* VNiF<sub>6</sub> (R-3), with the lattice vectors of NiWF<sub>6</sub>: PBEsol N(E) within ~0.2 eV of E<sub>F</sub> 1.020 states/eV per atom, spin polarisation in the vicinity of the Fermi level 73.92 %, highest spin magnetic moment among all atomic sites 1.648 Bohr magnetons
* Ni<sub>2</sub>Nb (P6/mmm), under an applied pressure of 12 GPa: r2SCAN cell length a 4.072 Å, unit cell dimension c 2.553 Å, calculated density 9.527 g/cc, mean nearest-neighbor separation 2.418 Å, ⟨d<sub>NN</sub>⟩ (Ni site, 11-fold coordination) 2.564 Å
* K2Ag2Cd2Se3S (P1): vdW-DF3-opt2 (remark: doubtful: it includes the strain energy of another functional's geometry) KAgCdSe<sub>2</sub>–KAgCdS<sub>2</sub> mixing energy (P2/c endmembers as reference) 1.307 meV/atom
* Mg2Cd4SeS3Te2 (P1): PBEsol atomic volume 27.6 Å³/atom
* NbVN2 (Imm2), +2.4% uniaxial strain along [001], other dimensions held: PBEsol N(E) within ~0.2 eV of E<sub>F</sub> 0.165 states/eV per atom, mean magnitude of the group velocity on the Fermi surface 2.623 10⁵ m/s, bulk resistivity × MFP, directional mean 49.71 10⁻¹⁶ Ω m², ΔE vs. the undeformed cell 9.973 meV/atom, uniaxial normal stress (compression negative) 13.54 GPa
* ZnNiGe (Imma): HSE06 N(E) within ~0.2 eV of E<sub>F</sub> 0.406 states/eV per atom
* AlCuW<sub>2</sub> (Pmmm): LDA (remark: doubtful) mean magnitude of the group velocity on the Fermi surface 4.490 10⁵ m/s
* AlCu<sub>6</sub>Ta (P4/mmm), with the lattice vectors of TaPd<sub>6</sub>Al: HSE06 N(E) within ~0.2 eV of E<sub>F</sub> 0.454 states/eV per atom
* Mn<sub>3</sub>V<sub>6</sub>Ti<sub>2</sub>Hf (Immm), under biaxial strain of -1.2% in the (001) plane: r2SCAN+rVV10+SOC N(E) within ~0.4 eV of E<sub>F</sub> 0.976 states/eV per atom
* Na2Mg2SbAs (P4mm), 1 + 1 superlattice: PBEsol calculated electronic band gap 0.71 eV
* AuNi<sub>5</sub> (P4/mmm): BEEF-vdW elastic tensor component C<sub>13</sub> 144.4 GPa, elastic tensor component C<sub>33</sub> 180.5 GPa, elastic tensor component C<sub>44</sub> 90.31 GPa, highest spin magnetic moment among all atomic sites 0.662 Bohr magnetons, ν<sub>VRH</sub> 0.340, polycrystalline P-wave velocity 4.679 km/s
* NiGeO3 (R-3): r2SCAN+rVV10 formation energy per atom -1.63 eV/atom